r2SCAN+rVV10 run on As3 Ba3 Sr1 (P213, No. 198) finished: mean Bader effective charge QB of Ba = 1.26 e, mean Bader effective charge QB of Sr = 1.40 e, mean Bader effective charge QB of As = -1.72 e
r²SCAN run on CaCu5In7 (Imm2) finished: mean Bader effective charge QB of Ca = 1.33 e, mean Bader effective charge QB of Cu = -0.25 e, mean Bader effective charge QB of In = -0.01 e
r²SCAN run on H3 Ru1 Th1 (Cmcm, No. 63) finished: mean Bader effective charge QB of Th = 2.07 e, mean Bader effective charge QB of Ru = -0.60 e, mean Bader effective charge QB of H = -0.49 e
r2SCAN+rVV10 run on Rb2Au2ZrSe4 (C222) finished: mean Bader effective charge QB of Rb = 0.81 e, mean Bader effective charge QB of Au = -0.17 e, mean Bader effective charge QB of Zr = 1.85 e, mean Bader effective charge QB of Se = -0.79 e
r2SCAN+U run on Cu2 F8 Ga1 Sr1 (P-1, No. 2) finished: mean Bader effective charge QB of Sr = 1.74 e, mean Bader effective charge QB of Cu = 1.14 e, mean Bader effective charge QB of Ga = 2.20 e, mean Bader effective charge QB of F = -0.78 e
r²SCAN run on F5 Y1 Zn1 (C2/c, No. 15) finished: mean Bader effective charge QB of Y = 2.42 e, mean Bader effective charge QB of Zn = 1.54 e, mean Bader effective charge QB of F = -0.79 e
r²SCAN run on ScAlO3 perovskite (Pnma) finished: mean Bader effective charge QB of Sc = 2.10 e, mean Bader effective charge QB of Al = 2.59 e, mean Bader effective charge QB of O = -1.56 e
r²SCAN run on MgHf2N3 (Pnma) finished: mean Bader effective charge QB of Mg = 1.72 e, mean Bader effective charge QB of Hf = 2.20 e, mean Bader effective charge QB of N = -2.04 e
r²SCAN run on Co2 Hf2 Y1 (I4/mmm, No. 139) finished: mean Bader effective charge QB of Y = 1.60 e, mean Bader effective charge QB of Hf = 0.99 e, mean Bader effective charge QB of Co = -1.79 e
r²SCAN run on Co1 Cu2 Y8 (C2/m, No. 12) finished: mean Bader effective charge QB of Y = 1.04 e, mean Bader effective charge QB of Co = -3.04 e, mean Bader effective charge QB of Cu = -2.62 e
r²SCAN run on Cr4 Ru1 Ta5 (P4/mmm, No. 123) finished: mean Bader effective charge QB of Ta = 0.49 e, mean Bader effective charge QB of Cr = -0.29 e, mean Bader effective charge QB of Ru = -1.28 e
r²SCAN run on In1 Ni1 S3 Zr1 (P21/m, No. 11) finished: mean Bader effective charge QB of Ni = 0.39 e, mean Bader effective charge QB of In = 0.78 e, mean Bader effective charge QB of Zr = 2.08 e, mean Bader effective charge QB of S = -1.08 e
r²SCAN run on Hf3 P4 V1 (P3m1, No. 156) finished: mean Bader effective charge QB of Hf = 1.78 e, mean Bader effective charge QB of V = 1.22 e, mean Bader effective charge QB of P = -1.64 e
r²SCAN run on Cu1 Ga4 Ir1 (I41/amd, No. 141) finished: mean Bader effective charge QB of Ir = -1.37 e, mean Bader effective charge QB of Cu = -0.51 e, mean Bader effective charge QB of Ga = 0.47 e
r²SCAN run on As3 La2 Mn1 Pd4 (P-4m2, No. 115) finished: mean Bader effective charge QB of La = 1.61 e, mean Bader effective charge QB of Mn = 0.74 e, mean Bader effective charge QB of Pd = -0.58 e, mean Bader effective charge QB of As = -0.54 e
r2SCAN+U run on B5 Gd1 Ni1 O10 (P21/c, No. 14) finished: mean Bader effective charge QB of Gd = 2.27 e, mean Bader effective charge QB of Ni = 1.40 e, mean Bader effective charge QB of B = 2.43 e, mean Bader effective charge QB of O = -1.58 e
r²SCAN run on Ta5 Ti1 W6 (Immm, No. 71) finished: mean Bader effective charge QB of Ti = 1.26 e, mean Bader effective charge QB of Ta = 0.65 e, mean Bader effective charge QB of W = -0.75 e
r²SCAN run on Ba4CeRh3O12 (C2/m) finished: mean Bader effective charge QB of Ba = 1.62 e, mean Bader effective charge QB of Ce = 2.28 e, mean Bader effective charge QB of Rh = 1.54 e, mean Bader effective charge QB of O = -1.12 e
r²SCAN run on Os4 P12 Th1 (Im-3, No. 204) finished: mean Bader effective charge QB of Th = 2.08 e, mean Bader effective charge QB of Os = 0.02 e, mean Bader effective charge QB of P = -0.18 e
r2SCAN+U run on F3 Fe1 Na2 O4 S1 (P21/m, No. 11) finished: mean Bader effective charge QB of Na = 0.91 e, mean Bader effective charge QB of Fe = 2.11 e, mean Bader effective charge QB of S = 4.09 e, mean Bader effective charge QB of O = -1.42 e, mean Bader effective charge QB of F = -0.78 e
r²SCAN run on C1 La4 S3 (P2/c, No. 13) finished: mean Bader effective charge QB of La = 1.64 e, mean Bader effective charge QB of C = -2.11 e, mean Bader effective charge QB of S = -1.48 e
r2SCAN+rVV10 run on Au2 Ba1 Si1 Te4 (I-42m, No. 121) finished: mean Bader effective charge QB of Ba = 1.43 e, mean Bader effective charge QB of Au = -0.22 e, mean Bader effective charge QB of Si = 0.87 e, mean Bader effective charge QB of Te = -0.47 e
r²SCAN run on C3 Co1 N3 Ra3 (P63/m, No. 176) finished: mean Bader effective charge QB of Ra = 1.48 e, mean Bader effective charge QB of Co = 0.05 e, mean Bader effective charge QB of C = 0.20 e, mean Bader effective charge QB of N = -1.70 e
r²SCAN run on Cu10 Hf1 Y1 (Pmmm, No. 47) finished: mean Bader effective charge QB of Y = 1.74 e, mean Bader effective charge QB of Hf = 1.71 e, mean Bader effective charge QB of Cu = -0.34 e